DFT results

Formula  Symmetry  System  Theory  Result
corundum-type Mg4Ta2O9  P-3c1, trigonal  (0001) slab  HSE06, as a correction to r2SCAN  electron affinity (EA) from the HSE06 hybrid functional 0.43 eV; HSE06 ionization potential of the most stable surface 6.47 eV
La7Mo7O30  R-3, rhombohedral  -  r2SCAN+rVV10  D_calc 6.21 g/cm3; energy above the convex hull of competing phases -1 meV/atom; crystal binding energy relative to isolated atoms 6.52 eV per atom
SiTe  P-3m1, trigonal  (0001) slab  r2SCAN+rVV10  surface energy per unit area 0.1 J m-2
Zr6ON  R32, rhombohedral  N_i defect  r2SCAN  interstitial nitrogen binding energy 3.86 eV; volume change on inserting one N atom 0.2 Å3; Δμ_tot of the cell upon incorporation of a single N atom 0.00 μB
LaZnSbO  P4/nmm  -  r2SCAN  mean atomic volume 21 A^3/atom
Mn3Pd7  C2/m, monoclinic  -  r2SCAN  elongation of the Wulff shape 1.003; flatness of the equilibrium crystal shape 1; surface area fraction of the dominant form on the equilibrium crystal shape 35 %; surface energy weighted by Wulff facet area fractions 1.59 J m-2; formation energy of a 5 nm nanoparticle -0.221 eV per atom; Wulff crystal sphericity 0.93
In32BP31  P-43m, cubic  (110) slab  r2SCAN+rVV10  surface energy per unit area 0.8 J m-2
AgVN2  I-42d, tetragonal  -  r2SCAN  D_calc 6.03 g/cm3; energy above the convex hull of competing phases 297 meV/atom; crystal binding energy relative to isolated atoms 4.66 eV per atom